Calculated properties

BaCaBiSbO6 (space group P222) | G0W0 from r²SCAN (with r²SCAN's spin-orbit coupling added) | calculated minimum direct band gap (G0W0+SOC) 3.86 eV | calculated G0W0+SOC direct–fundamental gap difference 0.56 eV